DFT results

RPBE run on S diffusion along the Σ5 (001) twist grain boundary in fcc Rh (remark: the same calculation in r2SCAN missed its lab check) finished: segregation energy, E_seg, with respect to the most stable bulk site in Rh (negative for attraction) = -1.21 eV
PBEsol run on Au diffusion along the Rh(111)/Ti-terminated TiN(111) coincidence interface, lattices matched 16:13 by surface cells, in-plane rotation 13.9°, TiN lattice strained to fit by -0.4% and -0.4% (remark: the same calculation in r2SCAN missed its lab check; an idealized interface; metastable, as the host can rebuild around the defect) finished: segregation energy, E_seg, with respect to the most stable bulk site in Rh (negative for attraction) = -0.28 eV